PBEsol ΔSCF on r2SCAN+rVV10 geometries gives an O atom (bonded to C) of intact adsorbed CO on fluorinated monoclinic HfO2(001), with 7.6 bridging F per nm² (coverage 0.95 per nm²) (remark: its lab check passed, but had no case like this; one of several forms of this termination; the surface is metastable, as it has a lower form; less sure, as electrons probably drifted into a level that the hole pulls down) a BE(O 1s) relative to E<sub>vac</sub> of the surface prior to adsorption (single-line experimental calibration) of 541.38 eV and an O 1s chemical shift referenced to the substrate's own O 1s line of 4.87 eV.